First-principles data

bare Rh(111), surface Rh atom (bonded to 9 Rh, and to W of the adsorbate; level with the adsorbate-free surface's top heavy atom) beside reacted W(CO)6 (split into C4O4W (on Rh) and 2 × CO (on Rh)), coverage 1.01 per nm² by r2SCAN+rVV10 (remark: other products may be lower) => minimum bond distance r_min(Rh–Rh) 2.60 Å, d_max(Rh–Rh) 2.83 Å, rhodium–tungsten bond distance to the adsorbate 2.45 Å